Task: estimate the PBE result for a 2D sheet of Ga3TeS2.
Answer: E_vac − E_CBM 4.0 eV